Simulation summary

formula & space group & functional & hole mass (harmonic mean over directions) [m_e] \\
\hline
BeMg3TeS3 & R3m & r2SCAN+D4 & 0.723 \\